Simulation summary

crystal, space group, case, functional, remark, result
ZrHfCN, P3m1, "Mo atom occupying a Hf lattice site (MoHf) (next to 6 C), 1 out of 8", HISS, -, DOS near E_F (about ±0.4 eV) 0.237 states/eV per atom
Ga7CuBa2, Cmm2, "Sn atom occupying a Ga lattice site (SnGa) (site 1 of 5), 1 out of 21", HSE12s, doubtful, DOS near E_F (about ±0.4 eV) 0.295 states/eV per atom
CuRh3, C2/m, "neutral O interstitial (O_{i}), 32-atom host supercell", PBEsol+U, -, DOS near E_F (about ±0.4 eV) 1.190 states/eV per atom
InCu2, Fd-3m, "Mg atom occupying an In lattice site (MgIn), 1 out of 8", vdW-DF-cx, doubtful, DOS near E_F (about ±0.4 eV) 0.330 states/eV per atom
NbCaSr2O6, P2_1/c, -, BEEF-vdW, -, DOS near E_F (about ±0.4 eV) 1.013 states/eV per atom
NbTaTi2O8, Immm, -, HSE, -, DOS near E_F (about ±0.4 eV) 0.120 states/eV per atom; spin polarization near E_F 99.67 %; max. atomic spin moment m_s 0.546 μB
Zn2Ag5Ca2, P4/mmm, "neutral Ag vacancy (VAg) (next to 2 Zn), 36-atom host supercell", r²SCAN, -, DOS near E_F (about ±0.4 eV) 0.379 states/eV per atom
Al2Au3, R-3m, "neutral antisite Al on the Au sublattice (AlAu) (12-fold site), 35-atom host supercell", HSE, -, DOS near E_F (about ±0.4 eV) 0.291 states/eV per atom
PtCu3, R-3m, "Zn substituting for Cu (site 2 of 4), 16.7% Zn", r²SCAN, -, DOS near E_F (about ±0.4 eV) 0.339 states/eV per atom
Zn2Mg7Ca3, C2/m, "neutral Mg vacancy (VMg) (6-fold site), 36-atom host supercell", DFT-LDA, -, DOS near E_F (about ±0.4 eV) 0.589 states/eV per atom
Mn4NbP2, P4_2/mnm, -, vdW-DF2, -, DOS near E_F (about ±0.4 eV) 0.967 states/eV per atom
La7Mg, Fm-3m, "neutral antisite Mg on the La sublattice (MgLa) (next to 12 La), 32-atom host supercell", GGA-PBEsol, -, DOS near E_F (about ±0.4 eV) 1.299 states/eV per atom
SrMgAlSn2, I-4m2, "neutral Sn interstitial, 45-atom cell", GGA-PBEsol, -, DOS near E_F (about ±0.4 eV) 0.376 states/eV per atom
NiBiF6, R-3, -, HSE, -, DOS near E_F (about ±0.4 eV) 0.080 states/eV per atom; max. atomic spin moment m_s 1.717 μB
Ni3Zn4, P63/m, "neutral Ni vacancy, 28-atom cell", BEEF-vdW, -, DOS near E_F (about ±0.4 eV) 0.535 states/eV per atom
2H-niobium diselenide, -, "Sc atom occupying a Nb lattice site (ScNb), 12.5% Sc doping", GFN1-xTB (tight binding), "doubtful: the cells may differ in a second way, such as a distortion that only some of them made, so their differences needn't come from the stated change", DOS near E_F (about ±0.4 eV) 1.054 states/eV per atom
Al6CuIrTi, P4mm, "neutral Al vacancy (VAl) (next to 6 Al, 2 Cu and 2 Ir), 36-atom host supercell", MVS, -, DOS near E_F (about ±0.4 eV) 0.387 states/eV per atom
MoNbTa2Se8, Imm2, "Br atom occupying a Se lattice site (BrSe) (site 4 of 4), 1 out of 16", rVV10, -, DOS near E_F (about ±0.4 eV) 0.555 states/eV per atom
Ga9Ag3Sr, P-1, "neutral Ga vacancy (VGa) (5-fold site), 26-atom host supercell", PBEsol+D3(BJ), doubtful: a label or description may not fit the structure that was computed, DOS near E_F (about ±0.4 eV) 0.333 states/eV per atom
Ag9Ga2Sn, P4/mmm, "Cd substituting for Ag (site 2 of 4), 1 in 18", WC, doubtful, DOS near E_F (about ±0.4 eV) 0.306 states/eV per atom
HfSc3Mg2, P4/mmm, -, SOGGA, -, DOS near E_F (about ±0.4 eV) 1.107 states/eV per atom
MoNbSe2Te2, P-6m2, -, SCAN, -, DOS near E_F (about ±0.4 eV) 0.617 states/eV per atom
Au6Sr2Ge3, P31m, "In atom occupying an Au lattice site (InAu) (3-fold site), 1 out of 18", HSE, -, DOS near E_F (about ±0.4 eV) 0.331 states/eV per atom
AuPd3Ca2, R-3m, "neutral Ca vacancy (VCa), 24-atom host supercell", HSE, -, DOS near E_F (about ±0.4 eV) 0.303 states/eV per atom
Al2Au5Mg, Cmmm, -, LAK, -, DOS near E_F (about ±0.4 eV) 0.224 states/eV per atom
Ga4Ti2Tb, I4/mmm, -, GGA-PBEsol, -, DOS near E_F (about ±0.4 eV) 1.609 states/eV per atom; spin polarization near E_F -50.78 %; max. atomic spin moment m_s 5.942 μB
Mo3W2Ta, P4/mmm, "neutral W vacancy (VW), 24-atom host supercell", r²SCAN, -, DOS near E_F (about ±0.4 eV) 0.641 states/eV per atom
Sc5As4Se, C2/m, -, AM05, -, DOS near E_F (about ±0.4 eV) 0.234 states/eV per atom
Pd5PtAs, P4/mmm, -, SCAN+rVV10, -, DOS near E_F (about ±0.4 eV) 0.782 states/eV per atom
Al3AgSc4, Pmmm, -, HSE, -, DOS near E_F (about ±0.4 eV) 0.468 states/eV per atom
diniobium carbide (Nb2C), P-3m1, "Y atom occupying a Nb lattice site (YNb), 1 out of 18", r²SCAN, -, DOS near E_F (about ±0.4 eV) 0.488 states/eV per atom
VMo3Se7Te, P3m1, "As atom occupying a Se lattice site (As_{Se}) (site 4 of 7), 1 out of 21", TM, -, DOS near E_F (about ±0.4 eV) 0.234 states/eV per atom; spin polarization near E_F 7.25 %; net spin magnetic moment per cell 2.589 μB; max. atomic spin moment m_s 0.868 μB